Simulation summary

At the r2SCAN level, ordered Sn<sub>0.5</sub>Ge<sub>0.5</sub> (space group No. 186) shows an energy relative to the P2/c structure of -227.0 meV/atom.

According to r²SCAN+rVV10, fergusonite yttrium tantalate (space group No. 15) (remark: doubtful: it includes the strain energy of another functional's geometry) has an energy relative to the P2/c structure of 4.61 meV/atom.